DFT results

PN2Cl5 in P1, external pressure of 1.5 GPa / PET-MAD-S 1.6+D3(BJ) (machine-learned potential) / volume 22.2 Å³/atom
Ba2Tl2O5 in Ima2 / r2SCAN meta-GGA / formation energy -1.81 eV/atom
strontium trisulfide in Aea2, (001) plane strained biaxially by -1.2% / DFT-LDA / theoretical smallest direct gap 0.965 eV
Mg4Hg3S6Se in R3m / r2SCAN meta-GGA / volume 24.6 Å³/atom
SrMg4Ge3 in P4/mmm / HSE06 hybrid DFT (remark: doubtful: it includes the strain energy of another functional's geometry) / formation energy -0.43 eV/atom
ScPb2TaO6 in I4/m / MACE-MPA-0+D3(BJ) (machine-learned potential) / formation energy -2.58 eV/atom
Au7Zn2 in P-31m, using the Au7Ni2 cell parameters / r2SCAN meta-GGA / density of states within about 0.2 eV of the Fermi level 0.288 states/eV per atom
ordered KLi2Sb0.5As0.5 in Pmm2, (001) plane strained biaxially by +2.25% / PBEsol+D3(BJ) / energy relative to the unstrained cell 3.966 meV/atom / mean in-plane stress, positive in tension 1.267 GPa